Computed values

Calculations on orthorhombic Ni$_3$Pd$_3$In$_2$Sn$_4$ in Imm2 with optB88-vdW (remark: doubtful: it includes the strain energy of another functional's geometry) yield an energy of mixing from Ni3InSn2 and Pd3InSn2 in the P6/mmm structure of 22.91 meV/atom.